* TiVSi (space group P4/nmm), uniaxial strain ε = +1% along [100]: DFT (PBEsol) density of states within about 0.2 eV of the Fermi level 0.516 states/eV per atom, energy relative to the unstrained cell -0.136 meV/atom, uniaxial stress, positive in tension -0.319 GPa
* Mo2BSn (space group P63/mmc): DFT (r2SCAN) density of states within about 0.2 eV of the Fermi level 0.600 states/eV per atom
* TiTaGaC (space group P-3m1), under biaxial strain of -1.5% in the (0001) plane: GAM density of states within about 0.2 eV of the Fermi level 0.266 states/eV per atom, energy relative to the unstrained cell 7.810 meV/atom, mean in-plane stress, positive in tension -6.005 GPa
* TiWVC3 (space group P3m1): r2SCAN+rVV10 density of states within about 0.2 eV of the Fermi level 0.458 states/eV per atom
* V₄Pt (space group R-3m): hybrid DFT (HSE06) density of states within about 0.2 eV of the Fermi level 0.601 states/eV per atom
* Si₃C₂ (space group Cm), under biaxial strain of +0.8% in the (001) plane: DFT (PBEsol) density of states within about 0.2 eV of the Fermi level 0.149 states/eV per atom, energy relative to the unstrained cell 1.278 meV/atom, mean in-plane stress, positive in tension 2.166 GPa
* Ca₃La₂ (space group R-3m), under 4 GPa pressure: DFT (PBEsol) density of states within about 0.2 eV of the Fermi level 1.389 states/eV per atom
* MgYSiGe₂ (space group P3m1): DFT (LDA) density of states within about 0.2 eV of the Fermi level 0.321 states/eV per atom
* LaAgSb (space group P6₃/mmc): DFT (PBEsol) density of states within about 0.2 eV of the Fermi level 0.767 states/eV per atom, Drude plasma energy (mean over directions) 2.982 eV, Drude plasma energy (in the basal plane) 2.677 eV, Drude plasma energy (along c) 3.513 eV, resistivity times mean free path, ρλ (mean over directions) 19.48 10⁻¹⁶ Ω m², resistivity times mean free path, ρλ (in the basal plane) 27.52 10⁻¹⁶ Ω m²
* Ir₄Cu₃ (space group R3): hybrid DFT (HSE06) density of states within about 0.2 eV of the Fermi level 0.676 states/eV per atom, shear modulus (Hill average) 109.8 GPa, Young's modulus (Hill average) 289.0 GPa, elastic constant C11 459.7 GPa, elastic constant C12 193.9 GPa, elastic constant C13 162.7 GPa
* PdCu2 (space group I4/mmm): DFT (r2SCAN) density of states within about 0.2 eV of the Fermi level 0.254 states/eV per atom, mean Fermi velocity 9.144 10⁵ m/s, Drude plasma energy (mean over directions) 6.722 eV, Drude plasma energy (in the basal plane) 6.427 eV, Drude plasma energy (along c) 7.276 eV, resistivity times mean free path, ρλ (mean over directions) 10.07 10⁻¹⁶ Ω m²
* α-tantalum hemicarbide (space group P-3m1): HISS density of states within about 0.2 eV of the Fermi level 0.197 states/eV per atom
* Hf₂TiN₂ (space group R-3m), +1.12% [0001]/[1-100] shear strain: BEEF-vdW (remark: doubtful: the average over energy may be far from the value at the Fermi level itself, and can even change the other way) density of states within about 0.2 eV of the Fermi level 0.488 states/eV per atom
* TiAgZnGa (space group P4mm): LAK density of states within about 0.2 eV of the Fermi level 0.425 states/eV per atom, mean Fermi velocity 4.848 10⁵ m/s
* NbFe₂Ni (space group P4/mmm), under 2.5 GPa pressure: LDA (VWN) density of states within about 0.2 eV of the Fermi level 0.923 states/eV per atom, mean Fermi velocity 2.914 10⁵ m/s, spin polarisation near the Fermi level -37.15 %, largest spin moment on one atom 1.430 μB
* PtRhSi (space group F-43m): TM density of states within about 0.2 eV of the Fermi level 0.324 states/eV per atom, mean Fermi velocity 8.997 10⁵ m/s
* VRuIrPt (space group Pmmm): DFT (r2SCAN) density of states within about 0.2 eV of the Fermi level 0.493 states/eV per atom, mean Fermi velocity 5.093 10⁵ m/s, shear modulus (Hill average) 204.1 GPa, Young's modulus (Hill average) 503.3 GPa, Poisson's ratio (Hill average) 0.233, longitudinal speed of sound in a polycrystal 6.029 km/s
* VWRhNi (space group Pmmm): hybrid DFT (HSE06) density of states within about 0.2 eV of the Fermi level 0.433 states/eV per atom, mean Fermi velocity 6.247 10⁵ m/s, shear modulus (Hill average) 127.9 GPa, Young's modulus (Hill average) 332.7 GPa, Poisson's ratio (Hill average) 0.300, longitudinal speed of sound in a polycrystal 5.957 km/s
* Cr3Si-type Nb₃Si: hybrid DFT (HSE06) (remark: doubtful: the cell's symmetry or starting geometry may have kept it from a lower structure) density of states within about 0.2 eV of the Fermi level 1.073 states/eV per atom
* Hf₂SnN (space group R3m): OFR2 density of states within about 0.2 eV of the Fermi level 0.352 states/eV per atom, mean Fermi velocity 6.749 10⁵ m/s
* Re₃Si (space group Pm-3n): DFT (PBEsol) density of states within about 0.2 eV of the Fermi level 0.927 states/eV per atom
* CaLi2Zn2 (space group I4/mmm): DFT (r2SCAN) density of states within about 0.2 eV of the Fermi level 0.449 states/eV per atom
* W₂Ti₃C₅ (space group P-6m2): DFT (PBEsol) density of states within about 0.2 eV of the Fermi level 0.655 states/eV per atom, spin polarisation near the Fermi level 4.25 %, largest spin moment on one atom 0.166 μB
* HfVCS (space group P-6m2): DFT (PBEsol) density of states within about 0.2 eV of the Fermi level 0.445 states/eV per atom, shear modulus (Hill average) 133.3 GPa, Young's modulus (Hill average) 326.9 GPa, elastic constant C11 352.1 GPa, elastic constant C12 102.0 GPa, elastic constant C13 130.2 GPa